With PBE0-D3(BJ)//ωB97X-D3(BJ), we obtain for the gas-phase protolysis TiI4 + HCOOH → Ti(HCOO)I3 + HI (remark: the same calculation in ωB97M-V missed its lab check on transition metals' reaction enthalpies) a ΔH_rxn at 298 K of 23.6 kJ mol⁻¹.
Calculations on the gas-phase ligand exchange InCl3 + Al(C2H5)3 → In(C2H5)Cl2 + Al(C2H5)2Cl with r2SCAN-D4//ωB97X-D3(BJ) (remark: not checked against measurements) yield a ΔH_rxn at 298 K of -82.0 kJ mol⁻¹.